DFT results

## sapphire (Al2O3), Al-site vacancy, total magnetization (μB): 2 for q = -1, 1 for q = -2, metastable minimum for q = -1
DD-r2SCAN results
(2-/-) charge transition level above the VBM: 2.72 eV
(2-/-) charge transition level below the CBM: 7.43 eV

## ZrO2 (space group #137), Bi on the Zr site
G0W0 from r2SCAN + r2SCAN relaxation energies results
remark: spin-orbit coupling matters here, and is left out; the host's gap may be too narrow; not converged with the cell's size; not checked against measurements
(-/+) charge transition level above the VBM: 2.09 eV

## monoclinic HfO2 (space group #14), C at an interstitial site, total magnetization (μB): 1 for q = +3, 0 for q = +2, metastable minimum for q = +2
r²SCAN results
remark: one charge is never the lowest (negative U); this method missed its lab check
(2+/3+) charge transition level above the VBM: 1.62 eV
(2+/3+) charge transition level below the CBM: 2.97 eV

## diamond cubic Si (space group Fd-3m), Cl on Si's site, net spin 1 μB at charge +2 and 0 μB at charge +1
HSE results
remark: the spin is unsure; may be a broken-symmetry spin state
(+/2+) charge transition level above the VBM: 0.17 eV
(+/2+) charge transition level below the CBM: 0.97 eV